DFT results

With DFT-r2SCAN, we obtain for C on Al's site next to Y on Al's site in alpha-Al2O3 in R-3c (charge -1) (remark: such values missed their lab check, which had only other elements) an initial-state Al 2p binding-energy shift from the perfect crystal (one atom 3.0 Å from the defect's centre) of -1.15 eV, an initial-state Al 2p binding-energy shift from the perfect crystal (one atom 3.4 Å from the defect's centre) of -0.32 eV and an initial-state Al 2p binding-energy shift from the perfect crystal (one atom 3.6 Å from the defect's centre) of -1.00 eV.